We ran r²SCAN on Cu3Ge4As7 (space group C2) and found that its average volume per atom is 21.5 Å^3/atom.
When wolframite-type ScTaO4 (space group P2/c) is calculated with r²SCAN, the DOS effective mass of electrons m_de is 6.59 m_e, the effective electron mass m_n* in the direction of lowest mass is 2.00 m_e, the largest principal value of the conduction-band effective mass tensor is 2.98 m_e, the energy separation to the next conduction band at the CBM is 0.04 eV, the m*_DOS,h is 6.23 m_e and the lowest hole effective mass in any crystal direction is 2.52 m_e.
When Hf2TiC2Cl2 (space group R-3m) is calculated with r2SCAN+rVV10, the width of the spectral range with hyperbolic behavior is 1.08 eV, the chroma is 3, the CIELAB L* is 60, the redness (a*) is 0.00, the CIE 1976 colour parameter b* is 3 and the minimum plasma energy over polarizations is 0.45 eV.
We ran r2SCAN+rVV10, at 0 K, by one route on CdSnF4 (space group Pc) and found that its spontaneous polarization P_s is 8.2 μC/cm2.